Computed values

r2SCAN with spin–orbit coupling gives rhombohedral NaTlO2 in R-3m (remark: The undoped crystal's own electrons and holes change the coefficient by 10 μV/K or more up to 10¹⁹ per cm³ at 900 K, and the second set's often at heavier doping and lower temperature too. Those values hang on the gap, and on giving electrons and holes the same relaxation time. r2SCAN usually makes a gap too narrow. HSE06 gives these bands a gap of 1.80 eV) a Seebeck coefficient S of the undoped material at 600 K of -704 μV K⁻¹ and a Seebeck coefficient S of the undoped material at 900 K of -461 μV K⁻¹.
r2SCAN meta-GGA gives trigonal Ti6CN in P-31c a high-energy cut-off of the phonon spectrum of 75 meV.
HSE06 hybrid DFT gives hexagonal Tm2NiAs2 in P6_3/mmc a Seebeck coefficient S_a of the undoped material at room temperature of -11 μV K⁻¹, a Seebeck coefficient S_a of the undoped material at 600 K of -19 μV K⁻¹, a Seebeck coefficient S_a of the undoped material at 900 K of -22 μV K⁻¹, a Seebeck coefficient along c at zero doping and T = 300 K of -14 μV K⁻¹, a Seebeck coefficient along c at zero doping and T = 600 K of -31 μV K⁻¹ and a Seebeck coefficient along c at zero doping and T = 900 K of -50 μV K⁻¹.
r2SCAN meta-GGA predicts that tetragonal SrS3 in P-42_1m (at 300 K) has a 50% thermal conductivity accumulation frequency of 50 cm^-1 and a 90% thermal conductivity accumulation frequency of 111 cm^-1.
r2SCAN+U gives triclinic ZnNi9O10 in P-1 (at 600 K) a cubic force at classical thermal amplitudes (% of harmonic) of 24 and a percentage contribution of four-phonon processes to the scattering of heat-carrying phonons of 12.
r2SCAN+U and HSE06 predicts that monoclinic NaSrCrF6 in P2_1/c has a maximum polar LO phonon wavenumber of 629 cm^-1.
When FeCo (phase not stated) is measured, the resistivity is 7 μΩ cm (nominal 50% Fe, 50% Co alloy (Permendur)). DFT (PBEsol) predicts that cubic FeCo in Fd-3m has a ρ(300 K) of 2.7 μΩ·cm.
r2SCAN meta-GGA predicts that hexagonal SrZnOTe in P6_3mc (at 300 K) has a frequency at which the normalised accumulated lattice thermal conductivity for 100 nm crystallites reaches 50% of 62 cm^-1 and a frequency at which the normalised accumulated lattice thermal conductivity for 100 nm crystallites reaches 90% of 129 cm^-1.